{"compound": "wurtzite AlN with Lu on 16.7% of the cation sites", "system": "(0001) film at 0% biaxial strain, one quasi-random Al40Lu8N48 cell", "method": "r²SCAN", "remark": "not checked against measurements", "basal-plane static dielectric constant at fixed strain": 8.61, "clamped static relative permittivity along the c axis": 10.72}